DFT results

r2SCAN meta-GGA predicts that the (10-10) surface of NbTiN2 (P-3m1) (7.6 Å film) has an electron work function of 3.97 eV.

DFT (PBEsol) predicts that the (101) surface of LaMn2Si2 (I4/mmm) (11.1 Å film) has an electron work function of 4.62 eV.

r²SCAN+D3(BJ) gives a 2D sheet of WSeTe (P3̄m1) (2-layer slab) an electron affinity (EA) of 3.26 eV.

r²SCAN+rVV10 predicts that GePb₂SiC₃Sn (Pmm2) (remark: doubtful: it includes the strain energy of another functional's geometry) has a formation energy per atom of 0.85 eV/atom.